At the DFT-HSE06 level, the N–Cl complex (N_O–Cl_O) in m-zirconium(IV) oxide (charge -1, spin 1/2, on the O site with 4 Zr at a mean 2.21 Å and the O site with 3 Zr at a mean 2.09 Å, about C1 symmetry, nucleus: Zr with 7 O at 2.04 to 2.31 Å, 3.27 Å from the atom with the most spin) (remark: hardly checked against measurements for such a metal; the orbital term is left out, and may be large; the isotropic part lacks core polarization) shows an axial ⁹¹Zr hyperfine coupling b (A∥ = a + 2b) of -0.69 MHz.